DFT results

A free-standing 2D crystal of CuSn3O4 (No. 25) (3-layer-thick film) was studied in r2SCAN+rVV10, where its DOS near EF (about ±0.2 eV) equals 0.189 states/eV per atom.
Within GGA-PBE, the (100) face of Lu2Si3N4O3 (No. 113) (t_film = 7.6 Å) is found to have an electron affinity χ of 3.23 eV.